* ordered Sn0.125Ge0.875Te (R3m), free holes: HSE06 with spin–orbit coupling Seebeck coefficient at 600 K and a carrier concentration of 1e+18 cm⁻³ 529 uV/K, Seebeck coefficient at 600 K and a carrier concentration of 1e+19 cm⁻³ 370 uV/K, Seebeck coefficient at 600 K and a carrier concentration of 1e+20 cm⁻³ 185 uV/K, Seebeck coefficient at 600 K and a carrier concentration of 1e+21 cm⁻³ 45 uV/K
* Mo2Se3S (P3m1), holes: r²SCAN with spin–orbit coupling (remark: The undoped crystal's own electrons and holes change the coefficient by 10 μV/K or more up to 10¹⁹ per cm³ at 900 K, and the second set's often at heavier doping and lower temperature too. Those values hang on the gap, and on giving electrons and holes the same relaxation time. r2SCAN usually makes a gap too narrow. HSE06 gives these bands a gap of 1.19 eV) Seebeck coefficient at 600 K and a carrier concentration of 1e+18 cm⁻³ 571 uV/K, Seebeck coefficient at 600 K and a carrier concentration of 1e+19 cm⁻³ 376 uV/K, Seebeck coefficient at 600 K and a carrier concentration of 1e+20 cm⁻³ 189 uV/K, Seebeck coefficient at 600 K and a carrier concentration of 1e+21 cm⁻³ 76 uV/K
* CaLaAl3O7 (P2_1), free holes: HSE06 with spin–orbit coupling (remark: The holes are so heavy that they may hop rather than move in bands, which the calculation assumes) Seebeck coefficient at 600 K and a carrier concentration of 1e+18 cm⁻³ 790 uV/K, Seebeck coefficient at 600 K and a carrier concentration of 1e+19 cm⁻³ 592 uV/K, Seebeck coefficient at 600 K and a carrier concentration of 1e+20 cm⁻³ 394 uV/K, Seebeck coefficient at 600 K and a carrier concentration of 1e+21 cm⁻³ 200 uV/K
* Sr3CaPtO6 (R-3c), free holes: r²SCAN with spin–orbit coupling (remark: The holes are so heavy that they may hop rather than move in bands, which the calculation assumes) Seebeck coefficient at 600 K and a carrier concentration of 1e+18 cm⁻³ 783 uV/K, Seebeck coefficient at 600 K and a carrier concentration of 1e+19 cm⁻³ 585 uV/K, Seebeck coefficient at 600 K and a carrier concentration of 1e+20 cm⁻³ 386 uV/K, Seebeck coefficient at 600 K and a carrier concentration of 1e+21 cm⁻³ 184 uV/K